Q: What does hybrid DFT (HSE06) give for a near-interface Ga vacancy, Si<sub>3</sub>N<sub>4</sub> on the polar faces of Al<sub>0.25</sub>Ga<sub>0.75</sub>N (d = 3.2 Å from interface 1 on the Al<sub>0.25</sub>Ga<sub>0.75</sub>N side, metal-polar Al<sub>0.25</sub>Ga<sub>0.75</sub>N (0001) contacting Si<sub>3</sub>N<sub>4</sub>, 4×N coordination) (remark: one site in one model; a metastable level; the defect moves or rebonds away from this site; includes a wider rearrangement of the stack; this method missed its lab check; includes rebonding)?
A: The defect transition level above the valence band of Al<sub>0.25</sub>Ga<sub>0.75</sub>N for charge +3 → +2, without lattice relaxation after the transition is 2.23 eV, the Franck-Condon shift in the final state of the +3 → +2 charge transition is 1.09 eV, the defect transition level above the valence band of Al<sub>0.25</sub>Ga<sub>0.75</sub>N for charge +2 → +3, without lattice relaxation after the transition is 0.24 eV, the Franck-Condon shift in the final state of the +2 → +3 charge transition is 0.90 eV and the mass-weighted structural difference between the equilibrium geometries in charge states +3 and +2 is 4.4 amu^½ Å.

Task: estimate the hybrid DFT (HSE06) result for an O vacancy near the interface of SiO2 on the polar faces of Al0.25Ga0.75N (5.6 Å into the amorphous SiO2 from interface 1, the metal face, (0001), of Al0.25Ga0.75N against SiO2, at a site bonded to 2 Si) (remark: one site in one model; not converged with the cell's size; this method missed its lab check; includes rebonding).
Answer: defect transition level above the valence band of Al<sub>0.25</sub>Ga<sub>0.75</sub>N for charge +1 → +2, without lattice relaxation after the transition 0.57 eV, Franck-Condon shift in the final state of the +1 → +2 charge transition 2.22 eV and mass-weighted structural difference between the equilibrium geometries in charge states +2 and +1 21.3 amu^½ Å